Computed values

With PBEsol ΔSCF on r²SCAN+rVV10 geometries, we obtain for a C atom (bonded to 3 H and N; one of 2 alike) of intact adsorbed AlH3(NEtMe2) on bare Cu(111) (coverage 1.14 per nm²) (remark: not checked against measurements; at best metastable, as a reacted form is lower; the hole is probably overscreened in this small cell; a charge-transfer final state, so the main line may lie higher) a core-level C 1s binding-energy shift (relative to C bonded to 3 H and N in gaseous AlH3(NEtMe2), after adding the adsorbate-free surface's work function) of -0.07 eV. Calculations on a C atom (in C12H29N3Ta; bonded to 2 H, N and C; one of 4 alike) of the adsorbed product of the step O-H* + Ta(NtBu)(NEt2)3 → O-Ta(NtBu)(NEt2)2* + HNEt2 on surface-hydroxylated m-HfO₂(1̄11) (2.3 OH_t and 2.3 OH_br per nm²) (coverage 0.76 × 10¹⁴ cm⁻²) with PBEsol ΔSCF on r²SCAN+rVV10 geometries (remark: not checked against measurements; the product may have lower forms) yield a core-level C 1s binding-energy shift (relative to C bonded to 2 H, N and C in gaseous Ta(NtBu)(NEt2)3, a mean over 6 such atoms) of -0.49 eV. With r²SCAN ΔSCF on r²SCAN+rVV10 geometries, we obtain for a C atom (in a molecule with no bond to the surface; bonded to H and 2 C; one of 5 alike) of intact adsorbed benzaldehyde on α-cristobalite SiO2(101) with 4.9 single silanols per nm² (coverage 0.61 per nm²) (remark: not checked against measurements) a core-level C 1s binding-energy shift (relative to C bonded to H and 2 C in gaseous benzaldehyde, a mean over 5 such atoms) of -0.18 eV, an initial-state part of the C 1s shift (relative to C bonded to H and 2 C in gaseous benzaldehyde, a mean over 5 such atoms) of 0.54 eV and a final-state (screening) part of the C 1s shift (relative to C bonded to H and 2 C in gaseous benzaldehyde, a mean over 5 such atoms) of -0.72 eV. With PBEsol ΔSCF on r²SCAN+rVV10 geometries, we obtain for a C atom (in C2CoNO3; bonded to O and Co) of reacted Co(CO)3(NO) (split into C2CoNO3 (on Ir) and CO (on Ir)) on clean Ir(111) (coverage 0.98 × 10¹⁴ cm⁻²) (remark: not checked against measurements; other products may be lower) a C 1s CLS with the bare substrate's work function added, vs. gaseous Co(CO)₃(NO) (C site bonded to O and Co) of -2.62 eV. With r²SCAN ΔSCF on r²SCAN+rVV10 geometries, we obtain for a C atom (bonded to 3 H and C) of adsorbed Pt(MeCp)Me3 (with a ligand detached from its metal) on clean AlN(101̄0) (coverage 1.08 × 10¹⁴ cm⁻²) (remark: not checked against measurements; partly dissociated, with a bond stretched by over 18%) a core-level C 1s binding-energy shift (relative to C bonded to 3 H and C in gaseous Pt(MeCp)Me3) of -0.69 eV, an initial-state part of the C 1s shift (relative to C bonded to 3 H and C in gaseous Pt(MeCp)Me3) of 0.49 eV and a final-state (screening) part of the C 1s shift (relative to C bonded to 3 H and C in gaseous Pt(MeCp)Me3) of -1.18 eV. Calculations on a C atom (bonded to 3 F and C; one of 2 alike) of intact adsorbed hexafluoroacetylacetone (enol) on clean InP(110) (coverage 0.68 × 10¹⁴ cm⁻²) with PBEsol ΔSCF on r²SCAN+rVV10 geometries (remark: not checked against measurements; less sure, as electrons probably drifted into a level that the hole pulls down) yield a ΔBE(C 1s) relative to the C bonded to 3 F and C in gaseous hfacH, average of 2 such atoms of -2.30 eV. With CCSD(T) with a fixed core hole on r²SCAN+rVV10 geometries, we obtain for a C atom (bonded to H and 2 C; C-C 1.35 to 1.46 Å; the higher in binding energy of 2 such) of gaseous 1-methylcyclopentadiene (MeCpH) (free gas-phase molecule) a C 1s binding energy shift relative to C bonded to 4 H in gas-phase CH₄ of -0.60 eV. With PBEsol ΔSCF on r²SCAN+rVV10 geometries, we obtain for a C atom (bonded to 2 H and 2 C; one of 2 alike) of intact adsorbed butanal on 0.5 ML O(3-fold hollow)/Mo(110)-(2×1) (coverage 0.89 × 10¹⁴ cm⁻²) (remark: not checked against measurements) a core-level C 1s binding-energy shift (relative to C bonded to 2 H and 2 C in gaseous butanal, a mean over 2 such atoms, after adding the adsorbate-free surface's work function) of -1.50 eV. With r²SCAN ΔSCF on r²SCAN+rVV10 geometries, we obtain for a C atom (bonded to 2 H, C and S) of intact adsorbed BuSH on clean anatase TiO₂(101) (coverage 0.86 × 10¹⁴ cm⁻²) (remark: not checked against measurements) a core-level C 1s binding-energy shift (relative to C bonded to 2 H, C and S in gaseous BuSH) of -0.38 eV, an initial-state part of the C 1s shift (relative to C bonded to 2 H, C and S in gaseous BuSH) of 0.86 eV and a final-state (screening) part of the C 1s shift (relative to C bonded to 2 H, C and S in gaseous BuSH) of -1.24 eV. Calculations on a C atom (bonded to 3 C, and to Rh of the surface) of intact adsorbed Pt(MeCp)Me3 on clean Rh(111) (coverage 1.01 × 10¹⁴ cm⁻²) with r²SCAN ΔSCF on r²SCAN+rVV10 geometries (remark: not checked against measurements; partly dissociated, with a bond stretched by over 18%) yield a core-level C 1s binding-energy shift (relative to C bonded to 3 C and Pt in gaseous Pt(MeCp)Me3, after adding the adsorbate-free surface's work function) of -1.82 eV, an initial-state part of the C 1s shift (relative to C bonded to 3 C and Pt in gaseous Pt(MeCp)Me3, after adding the adsorbate-free surface's work function) of 0.77 eV and a final-state (screening) part of the C 1s shift (relative to C bonded to 3 C and Pt in gaseous Pt(MeCp)Me3, after adding the adsorbate-free surface's work function) of -2.59 eV. With HSE06 ΔSCF on r²SCAN+rVV10 geometries, we obtain for a C atom (bonded to 3 H and Si; one of 3 alike) of intact adsorbed SiMe3(OEt) on hydroxylated m-ZrO₂(1̄11) at a bridging OH coverage of 4.5 nm⁻² (coverage 0.75 × 10¹⁴ cm⁻²) (remark: not checked against measurements; a bond of the surface opens) a core-level C 1s binding-energy shift (relative to C bonded to 3 H and Si in gaseous SiMe3(OEt)) of -0.20 eV. With PBEsol ΔSCF on r²SCAN+rVV10 geometries, we obtain for a C atom (in CH3; bonded to 3 H, and to Ga of the surface) of reacted AlMe2(OiPr) (split into C4H10AlO (on Ga and N) and CH3 (on Ga)) on clean GaN(101̄0) (coverage 1.01 × 10¹⁴ cm⁻²) (remark: not checked against measurements; other products may be lower) a C 1s core-level shift (CLS) referenced to C coordinated by 3 H and Al in the free Al(CH3)2(OiPr) molecule of -1.29 eV. With PBEsol ΔSCF on r²SCAN+rVV10 geometries, we obtain for a C atom (in a molecule with no bond to the surface; bonded to 3 H and C; one of 9 alike) of intact adsorbed Ta(NtBu)(NEt2)3 on β-Si₃N₄(0001) surface with 6.0 NH₂ and 6.0 NH groups per nm² (coverage 0.67 × 10¹⁴ cm⁻²) (remark: not checked against measurements) a core-level C 1s binding-energy shift (relative to C bonded to 3 H and C in gaseous Ta(NtBu)(NEt2)3, a mean over 9 such atoms) of -0.85 eV. Calculations on a C atom (in C4H10AlO; bonded to 3 H and Al) of the adsorbed product of the step O-H* + AlMe2(OiPr) → O-AlMe(OiPr)* + CH4 on hydroxylated wurtzite ZnO(0001), with 5.6 bridging OH per nm² (coverage 0.92 per nm²) with PBEsol ΔSCF on r²SCAN+rVV10 geometries (remark: not checked against measurements; the slab has an unscreened polarization field; the product may have lower forms) yield a C 1s core-level shift (CLS) referenced to C coordinated by 3 H and Al in the free Al(CH3)2(OiPr) molecule of -2.85 eV. With PBEsol ΔSCF on r²SCAN+rVV10 geometries, we obtain for a C atom (bonded to 3 H and C; C-C 1.52 Å) of intact adsorbed AlEt3 on clean W(110) (coverage 0.88 × 10¹⁴ cm⁻²) (remark: not checked against measurements; at best metastable, as a reacted form is lower) a core-level C 1s binding-energy shift (relative to C bonded to 3 H and C in gaseous AlEt3, after adding the adsorbate-free surface's work function) of -0.84 eV. Calculations on a C atom (in C4H10AlO; bonded to H, O and 2 C) of the adsorbed product of the step O-H* + AlMe2(OiPr) → O-AlMe(OiPr)* + CH4 on Ge(100)-(2×1) slab with one OH at the same end of every dimer in a row and one H at the opposite end (coverage 0.78 × 10¹⁴ cm⁻²) with r²SCAN ΔSCF on r²SCAN+rVV10 geometries (remark: not checked against measurements; the product may have lower forms) yield a C 1s BE shift from gas-phase DMAI (reference atom: C bonded to H, O and 2 C) of -1.29 eV, an initial-state part of the C 1s shift (relative to C bonded to H, O and 2 C in gaseous AlMe2(OiPr)) of -0.02 eV and a final-state relaxation contribution to the C 1s core-level shift, referenced to C bonded to H, O and 2 C in the free AlMe2(OiPr) molecule of -1.27 eV. Calculations on a C atom (in C5H7O2; bonded to O and 2 C; one of 2 alike) of reacted acetylacetone (enol) (split into C5H7O2 (on La) and H (on O)) on hydroxylated hexagonal La₂O₃(0001) with a surface OH concentration of 10.0 × 10¹⁴ cm⁻² (coverage 0.83 × 10¹⁴ cm⁻²) with HSE06 ΔSCF on r²SCAN+rVV10 geometries (remark: not checked against measurements; one of several forms of this termination; the surface is metastable, as it has a lower form; other products may be lower; a little less sure, as it converged slowly) yield a C 1s core-level shift (CLS) vs. C bonded to O and 2 C in gas-phase Hacac (C–O 1.25 Å, C–C 1.43–1.50 Å) of -1.92 eV. Calculations on a C atom (in CH3AlCl; bonded to 3 H and Al) of the adsorbed product of the step AlMe2Cl → AlMeCl* + Me* on clean TiN(100) (coverage 0.86 × 10¹⁴ cm⁻²) with RPBE ΔSCF on r²SCAN+rVV10 geometries (remark: not checked against measurements; the program warned about the relaxation's electronic state; the product may have lower forms) yield a C 1s CLS (reference: C bonded to 3 H and Al in AlMe2Cl gas, WF of the adsorbate-free surface added) of -3.05 eV. With r²SCAN ΔSCF on r²SCAN+rVV10 geometries, we obtain for a C atom (in C8H13Pt; bonded to 3 C) of reacted Pt(MeCp)Me3 (split into C8H13Pt (on Ta) and CH3 (on Ta)) on clean Ta(110) (coverage 0.81 × 10¹⁴ cm⁻²) (remark: not checked against measurements; other products may be lower) a core-level C 1s binding-energy shift (relative to C bonded to 3 C and Pt in gaseous Pt(MeCp)Me3, after adding the adsorbate-free surface's work function) of -1.50 eV, an initial-state part of the C 1s shift (relative to C bonded to 3 C and Pt in gaseous Pt(MeCp)Me3, after adding the adsorbate-free surface's work function) of 0.84 eV and a final-state (screening) part of the C 1s shift (relative to C bonded to 3 C and Pt in gaseous Pt(MeCp)Me3, after adding the adsorbate-free surface's work function) of -2.34 eV. Calculations on a C–Ga defect pair (C_O–Ga_Al) in corundum (aluminium oxide) (charge +2, atom: C with 2 O at 1.52 to 1.56 Å, 1 Ga at 1.98 Å and 2 Al at 2.05 to 2.13 Å, part of the defect) with r²SCAN ΔSCF (remark: such values missed their lab check; less sure, as charge may have moved towards the hole) yield a ΔEB(C 1s) relative to C_Al (q = +1) of -4.80 eV and a final-state component of the C 1s CLS (vs. C_Al with q = +1) of -0.56 eV. Calculations on a C atom (bonded to 2 H, O and C; one of 4 alike) of intact adsorbed Si(OEt)4 on bare C54-TiSi2(001) (coverage 0.64 per nm²) with PBEsol ΔSCF on r²SCAN+rVV10 geometries (remark: not checked against measurements; the thin slab distorts; the surface is metastable, as it has a lower form) yield a core-level C 1s binding-energy shift (relative to C bonded to 2 H, O and C in gaseous Si(OEt)4, after adding the adsorbate-free surface's work function) of -1.60 eV. Calculations on a C atom (bonded to H, 2 C and Co; one of 5 alike) of intact adsorbed CoCp(CO)2 on clean Co(0001) (coverage 1.19 × 10¹⁴ cm⁻²) with PBEsol ΔSCF on r²SCAN+rVV10 geometries (remark: not checked against measurements) yield a core-level C 1s binding-energy shift (relative to C bonded to H, 2 C and Co in gaseous CoCp(CO)2, after adding the adsorbate-free surface's work function) of -1.40 eV. Calculations on a C atom (bonded to 1 C at 1.73 Å and 3 Si at 1.90 to 2.00 Å; bonded to the added C; 1.2 Å into the 4H-SiC from the interface) at C on Si's site (charge 0; 2.0 Å into the 4H-SiC from the interface) in a stack of 4H-SiC(11̄00) with an overlayer of SiO₂ with PBEsol ΔSCF on HSE06 geometries (remark: atoms' shifts narrowly missed their lab check; one small model of the interface) yield an EB(C 1s, with defect) − EB(C 1s, same atom without defect) of 0.56 eV, a C 1s core-level shift in the initial-state approximation, with respect to the same atom in the absence of the defect of 0.72 eV and a final-state contribution to the C 1s core-level shift relative to the same atom without the defect of -0.16 eV. With PBEsol ΔSCF on r²SCAN+rVV10 geometries, we obtain for a C atom (bonded to 3 H and Si; C-Si 1.85 Å) of intact adsorbed SiMe3(NHSiMe3) on clean amorphous InGaZnO₄ (coverage 0.86 × 10¹⁴ cm⁻²) (remark: not checked against measurements; one small patch, and a learned potential made the glass; a bond of the surface opens) a core-level C 1s binding-energy shift (relative to C bonded to 3 H and Si in gaseous SiMe3(NHSiMe3)) of -0.39 eV. With PBEsol ΔSCF on r²SCAN+rVV10 geometries, we obtain for a C atom (bonded to 3 H and Al) of intact adsorbed AlMe2Cl on structurally distorted (100)-oriented cubic TaN with a bare surface (coverage 0.65 × 10¹⁴ cm⁻²) (remark: not checked against measurements; the thin slab distorts; the surface is metastable, as it has a lower form; the slab is probably too thin, so it may be 0.4 eV off; the hole is probably overscreened in this small cell) a C 1s CLS (reference: C bonded to 3 H and Al in AlMe2Cl gas, WF of the adsorbate-free surface added) of -1.96 eV. Calculations on a C atom (bonded to 2 H and 2 C; one of 2 alike) of intact adsorbed BuSH on clean RuAl(110) (coverage 1.00 × 10¹⁴ cm⁻²) with PBEsol ΔSCF on r²SCAN+rVV10 geometries (remark: not checked against measurements; at best metastable, as a reacted form is lower; the hole is probably overscreened in this small cell; a charge-transfer final state, so the main line may lie higher) yield a core-level C 1s binding-energy shift (relative to C bonded to 2 H and 2 C in gaseous BuSH, the higher in binding energy of 2 such, after adding the adsorbate-free surface's work function) of -0.54 eV. Calculations on a C atom (bonded to 3 H and C; one of 6 alike) of intact adsorbed SiH2(NHtBu)2 on bare Ru(0001) (coverage 0.63 per nm²) with PBEsol ΔSCF on r²SCAN+rVV10 geometries (remark: not checked against measurements; at best metastable, as a reacted form is lower) yield a core-level C 1s binding-energy shift (relative to C bonded to 3 H and C in gaseous SiH2(NHtBu)2, after adding the adsorbate-free surface's work function) of -0.37 eV. Calculations on a C atom (bonded to 3 H and Si; one of 2 alike) of intact adsorbed SiMe2(NMe2)2 on clean Pt(111) (coverage 0.94 × 10¹⁴ cm⁻²) with r²SCAN ΔSCF on r²SCAN+rVV10 geometries (remark: not checked against measurements) yield a work-function-corrected C 1s BE shift (adsorbate-free surface Φ added) relative to C bonded to 3 H and Si in gas-phase Me2Si(NMe2)2 of 0.40 eV, an initial-state part of the C 1s shift (relative to C bonded to 3 H and Si in gaseous SiMe2(NMe2)2, after adding the adsorbate-free surface's work function) of 2.41 eV and a final-state (screening) part of the C 1s shift (relative to C bonded to 3 H and Si in gaseous SiMe2(NMe2)2, after adding the adsorbate-free surface's work function) of -2.01 eV.